At the DFT (r2SCAN) level, tetragonal TaRh2Zn [I4/mmm, tetragonal] shows a plasma frequency of 4.98 eV, a root mean square (RMS) electron velocity on the Fermi surface of 6.95 ×10⁵ m/s, a ρ0λ product of 14.0 ×10⁻¹⁶ Ω m², a minimum unscreened plasma frequency of 2.52 eV, a maximum plasma frequency of 7.86 eV and a resistivity × MFP along the best axis of 5.68 ×10⁻¹⁶ Ω m².

According to DFT (r2SCAN), monoclinic Fe2Ni8As [C2/m, monoclinic] has a plasma frequency of 4.26 eV, a root mean square (RMS) electron velocity on the Fermi surface of 3.22 ×10⁵ m/s, a ρ0λ product of 11.8 ×10⁻¹⁶ Ω m², a minimum unscreened plasma frequency of 3.89 eV, a maximum plasma frequency of 4.59 eV and a resistivity × MFP along the best axis of 9.14 ×10⁻¹⁶ Ω m².

At the DFT (r2SCAN) level, monoclinic Ni3IrZn [P21/c, monoclinic] shows a plasma frequency of 2.92 eV, a root mean square (RMS) electron velocity on the Fermi surface of 2.25 ×10⁵ m/s, a ρ0λ product of 15.0 ×10⁻¹⁶ Ω m², a minimum unscreened plasma frequency of 2.74 eV, a maximum plasma frequency of 3.21 eV and a resistivity × MFP along the best axis of 14.0 ×10⁻¹⁶ Ω m².

According to DFT (r2SCAN), tetragonal YZr2Zn [P4mm, tetragonal] has a plasma frequency of 3.18 eV, a root mean square (RMS) electron velocity on the Fermi surface of 3.27 ×10⁵ m/s, a ρ0λ product of 17.3 ×10⁻¹⁶ Ω m², a minimum unscreened plasma frequency of 2.03 eV, a maximum plasma frequency of 3.62 eV and a resistivity × MFP along the best axis of 13.4 ×10⁻¹⁶ Ω m².

At the DFT (r2SCAN) level, orthorhombic Sc6Mg5In [Cmmm, orthorhombic] shows a plasma frequency of 2.91 eV, a root mean square (RMS) electron velocity on the Fermi surface of 2.93 ×10⁵ m/s, a ρ0λ product of 19.2 ×10⁻¹⁶ Ω m², a minimum unscreened plasma frequency of 2.52 eV, a maximum plasma frequency of 3.23 eV and a resistivity × MFP along the best axis of 15.7 ×10⁻¹⁶ Ω m².

According to DFT (r2SCAN), hexagonal Ti3Mn2Ga3 [P-62m, hexagonal] has a plasma frequency of 3.28 eV, a root mean square (RMS) electron velocity on the Fermi surface of 4.08 ×10⁵ m/s, a ρ0λ product of 20.0 ×10⁻¹⁶ Ω m², a minimum unscreened plasma frequency of 2.30 eV, a maximum plasma frequency of 4.65 eV and a resistivity × MFP along the best axis of 10.7 ×10⁻¹⁶ Ω m².

According to DFT (r2SCAN), Co8Pt3 [C2/m] has a plasma frequency of 5.33 eV, a root mean square (RMS) electron velocity on the Fermi surface of 4.12 ×10⁵ m/s, a ρ0λ product of 9.70 ×10⁻¹⁶ Ω m², a minimum unscreened plasma frequency of 5.04 eV, a maximum plasma frequency of 5.61 eV and a resistivity × MFP along the best axis of 8.59 ×10⁻¹⁶ Ω m².

According to DFT (r2SCAN), orthorhombic YIrGa4 [Cmcm, orthorhombic] has a plasma frequency of 4.66 eV, a root mean square (RMS) electron velocity on the Fermi surface of 7.41 ×10⁵ m/s, a ρ0λ product of 17.8 ×10⁻¹⁶ Ω m², a minimum unscreened plasma frequency of 3.43 eV, a maximum plasma frequency of 5.82 eV and a resistivity × MFP along the best axis of 11.2 ×10⁻¹⁶ Ω m².

At the DFT (r2SCAN) level, NiIr3Si2 [Pmc21] shows a plasma frequency of 2.27 eV, a root mean square (RMS) electron velocity on the Fermi surface of 2.20 ×10⁵ m/s, a ρ0λ product of 23.1 ×10⁻¹⁶ Ω m², a minimum unscreened plasma frequency of 2.02 eV, a maximum plasma frequency of 2.47 eV and a resistivity × MFP along the best axis of 19.4 ×10⁻¹⁶ Ω m².

According to DFT (r2SCAN), tetragonal HfPdAg [P4/nmm, tetragonal] has a plasma frequency of 4.13 eV, a root mean square (RMS) electron velocity on the Fermi surface of 6.23 ×10⁵ m/s, a ρ0λ product of 18.3 ×10⁻¹⁶ Ω m², a minimum unscreened plasma frequency of 3.41 eV, a maximum plasma frequency of 4.45 eV and a resistivity × MFP along the best axis of 15.5 ×10⁻¹⁶ Ω m².

According to DFT (r2SCAN), triclinic Rh2Ir7Pt [P-1, triclinic] has a plasma frequency of 7.49 eV, a root mean square (RMS) electron velocity on the Fermi surface of 5.48 ×10⁵ m/s, a ρ0λ product of 5.19 ×10⁻¹⁶ Ω m², a minimum unscreened plasma frequency of 7.03 eV, a maximum plasma frequency of 7.90 eV and a resistivity × MFP along the best axis of 4.75 ×10⁻¹⁶ Ω m².

At the r2SCAN+rVV10 level, monoclinic TlCuPaTe4 [P21/m, monoclinic] shows a plasma frequency of 2.04 eV, a root mean square (RMS) electron velocity on the Fermi surface of 5.14 ×10⁵ m/s, a ρ0λ product of 64.3 ×10⁻¹⁶ Ω m², a minimum unscreened plasma frequency of 0.12 eV, a maximum plasma frequency of 3.53 eV and a resistivity × MFP along the best axis of 21.6 ×10⁻¹⁶ Ω m².

At the DFT (r2SCAN) level, HfTa2Sb [Cmcm] shows a plasma frequency of 3.21 eV, a root mean square (RMS) electron velocity on the Fermi surface of 4.03 ×10⁵ m/s, a ρ0λ product of 21.2 ×10⁻¹⁶ Ω m², a minimum unscreened plasma frequency of 1.67 eV, a maximum plasma frequency of 3.78 eV and a resistivity × MFP along the best axis of 15.0 ×10⁻¹⁶ Ω m².

According to DFT (r2SCAN), orthorhombic Sc3Mo2Ge4 [Pnma, orthorhombic] has a plasma frequency of 2.04 eV, a root mean square (RMS) electron velocity on the Fermi surface of 2.09 ×10⁵ m/s, a ρ0λ product of 27.2 ×10⁻¹⁶ Ω m², a minimum unscreened plasma frequency of 1.50 eV, a maximum plasma frequency of 2.46 eV and a resistivity × MFP along the best axis of 19.6 ×10⁻¹⁶ Ω m².

According to DFT (r2SCAN), monoclinic VMn3P4 [Pm, monoclinic] has a plasma frequency of 1.78 eV, a root mean square (RMS) electron velocity on the Fermi surface of 1.97 ×10⁵ m/s, a ρ0λ product of 33.0 ×10⁻¹⁶ Ω m², a minimum unscreened plasma frequency of 1.66 eV, a maximum plasma frequency of 1.98 eV and a resistivity × MFP along the best axis of 28.8 ×10⁻¹⁶ Ω m².

According to DFT (r2SCAN), Y2AgAl8 [P4/mmm] has a plasma frequency of 4.71 eV, a root mean square (RMS) electron velocity on the Fermi surface of 7.15 ×10⁵ m/s, a ρ0λ product of 17.2 ×10⁻¹⁶ Ω m², a minimum unscreened plasma frequency of 3.19 eV, a maximum plasma frequency of 5.30 eV and a resistivity × MFP along the best axis of 14.2 ×10⁻¹⁶ Ω m².

At the DFT (r2SCAN) level, orthorhombic Sc2Pd5Ge [Pbam, orthorhombic] shows a plasma frequency of 2.90 eV, a root mean square (RMS) electron velocity on the Fermi surface of 2.99 ×10⁵ m/s, a ρ0λ product of 18.7 ×10⁻¹⁶ Ω m², a minimum unscreened plasma frequency of 2.56 eV, a maximum plasma frequency of 3.06 eV and a resistivity × MFP along the best axis of 16.8 ×10⁻¹⁶ Ω m².

According to DFT (r2SCAN), tetragonal Mn2RhPt [I4/mmm, tetragonal] has a plasma frequency of 3.74 eV, a root mean square (RMS) electron velocity on the Fermi surface of 2.63 ×10⁵ m/s, a ρ0λ product of 10.4 ×10⁻¹⁶ Ω m², a minimum unscreened plasma frequency of 3.14 eV, a maximum plasma frequency of 4.01 eV and a resistivity × MFP along the best axis of 9.11 ×10⁻¹⁶ Ω m².

According to DFT (r2SCAN), tetragonal La2NiRh4Sn3 [P-4m2, tetragonal] has a plasma frequency of 2.80 eV, a root mean square (RMS) electron velocity on the Fermi surface of 3.18 ×10⁵ m/s, a ρ0λ product of 21.8 ×10⁻¹⁶ Ω m², a minimum unscreened plasma frequency of 1.89 eV, a maximum plasma frequency of 3.16 eV and a resistivity × MFP along the best axis of 17.5 ×10⁻¹⁶ Ω m².

According to DFT (r2SCAN), Pd5Au2Ga [I4/mmm] has a plasma frequency of 3.98 eV, a root mean square (RMS) electron velocity on the Fermi surface of 3.55 ×10⁵ m/s, a ρ0λ product of 16.1 ×10⁻¹⁶ Ω m², a minimum unscreened plasma frequency of 3.48 eV, a maximum plasma frequency of 4.21 eV and a resistivity × MFP along the best axis of 13.9 ×10⁻¹⁶ Ω m².

According to DFT (r2SCAN), tetragonal HfVGe [P4/nmm, tetragonal] has a plasma frequency of 3.44 eV, a root mean square (RMS) electron velocity on the Fermi surface of 4.25 ×10⁵ m/s, a ρ0λ product of 18.7 ×10⁻¹⁶ Ω m², a minimum unscreened plasma frequency of 2.10 eV, a maximum plasma frequency of 3.95 eV and a resistivity × MFP along the best axis of 14.4 ×10⁻¹⁶ Ω m².

According to DFT (r2SCAN), tetragonal RuCuZn [P4/nmm, tetragonal] has a plasma frequency of 5.18 eV, a root mean square (RMS) electron velocity on the Fermi surface of 5.12 ×10⁵ m/s, a ρ0λ product of 10.3 ×10⁻¹⁶ Ω m², a minimum unscreened plasma frequency of 3.48 eV, a maximum plasma frequency of 5.85 eV and a resistivity × MFP along the best axis of 8.27 ×10⁻¹⁶ Ω m².

According to DFT (r2SCAN), tetragonal Y6Sc2Ag [P42/mnm, tetragonal] has a plasma frequency of 1.51 eV, a root mean square (RMS) electron velocity on the Fermi surface of 1.54 ×10⁵ m/s, a ρ0λ product of 35.5 ×10⁻¹⁶ Ω m², a minimum unscreened plasma frequency of 1.25 eV, a maximum plasma frequency of 1.93 eV and a resistivity × MFP along the best axis of 23.3 ×10⁻¹⁶ Ω m².

According to DFT (r2SCAN), tetragonal TaWRh6 [P4/mmm, tetragonal] has a plasma frequency of 5.21 eV, a root mean square (RMS) electron velocity on the Fermi surface of 5.32 ×10⁵ m/s, a ρ0λ product of 10.2 ×10⁻¹⁶ Ω m², a minimum unscreened plasma frequency of 4.93 eV, a maximum plasma frequency of 5.34 eV and a resistivity × MFP along the best axis of 9.78 ×10⁻¹⁶ Ω m².

At the DFT (r2SCAN) level, tetragonal SrY2Sn2 [P4/mbm, tetragonal] shows a plasma frequency of 1.39 eV, a root mean square (RMS) electron velocity on the Fermi surface of 1.97 ×10⁵ m/s, a ρ0λ product of 54.7 ×10⁻¹⁶ Ω m², a minimum unscreened plasma frequency of 1.31 eV, a maximum plasma frequency of 1.43 eV and a resistivity × MFP along the best axis of 53.3 ×10⁻¹⁶ Ω m².

At the DFT (r2SCAN) level, RhCu7 [Fm-3m] shows a plasma frequency of 5.41 eV, a root mean square (RMS) electron velocity on the Fermi surface of 5.33 ×10⁵ m/s and a ρ0λ product of 9.92 ×10⁻¹⁶ Ω m².

At the r2SCAN+rVV10 level, monoclinic ordered Cs1.5Na0.5US3 [C2/m, monoclinic] shows a plasma frequency of 0.34 eV, a root mean square (RMS) electron velocity on the Fermi surface of 1.12 ×10⁵ m/s, a ρ0λ product of 495 ×10⁻¹⁶ Ω m², a minimum unscreened plasma frequency of 0.07 eV, a maximum plasma frequency of 0.47 eV and a resistivity × MFP along the best axis of 274 ×10⁻¹⁶ Ω m².

According to DFT (r2SCAN), orthorhombic Y3Ni4P4 [Immm, orthorhombic] has a plasma frequency of 2.90 eV, a root mean square (RMS) electron velocity on the Fermi surface of 3.54 ×10⁵ m/s, a ρ0λ product of 21.5 ×10⁻¹⁶ Ω m², a minimum unscreened plasma frequency of 1.37 eV, a maximum plasma frequency of 3.50 eV and a resistivity × MFP along the best axis of 15.6 ×10⁻¹⁶ Ω m².

According to DFT (r2SCAN), monoclinic Rb2K(CO3)2 [C2/m, monoclinic] has a plasma frequency of 0.52 eV, a root mean square (RMS) electron velocity on the Fermi surface of 0.43 ×10⁵ m/s, a ρ0λ product of 83.6 ×10⁻¹⁶ Ω m², a minimum unscreened plasma frequency of 0.15 eV, a maximum plasma frequency of 0.72 eV and a resistivity × MFP along the best axis of 44.7 ×10⁻¹⁶ Ω m².

According to r2SCAN+rVV10, Y3BBi [Cmmm] has a plasma frequency of 2.18 eV, a root mean square (RMS) electron velocity on the Fermi surface of 3.34 ×10⁵ m/s, a ρ0λ product of 36.5 ×10⁻¹⁶ Ω m², a minimum unscreened plasma frequency of 2.03 eV, a maximum plasma frequency of 2.42 eV and a resistivity × MFP along the best axis of 29.5 ×10⁻¹⁶ Ω m².

At the DFT (r2SCAN) level, monoclinic ScIrGa2 [P21/m, monoclinic] shows a plasma frequency of 4.75 eV, a root mean square (RMS) electron velocity on the Fermi surface of 5.15 ×10⁵ m/s, a ρ0λ product of 11.9 ×10⁻¹⁶ Ω m², a minimum unscreened plasma frequency of 4.42 eV, a maximum plasma frequency of 5.36 eV and a resistivity × MFP along the best axis of 9.73 ×10⁻¹⁶ Ω m².

According to DFT (r2SCAN), hexagonal PuZrB4 [P6/mmm, hexagonal] has a plasma frequency of 3.21 eV, a root mean square (RMS) electron velocity on the Fermi surface of 3.77 ×10⁵ m/s, a ρ0λ product of 19.2 ×10⁻¹⁶ Ω m², a minimum unscreened plasma frequency of 3.11 eV, a maximum plasma frequency of 3.26 eV and a resistivity × MFP along the best axis of 18.7 ×10⁻¹⁶ Ω m².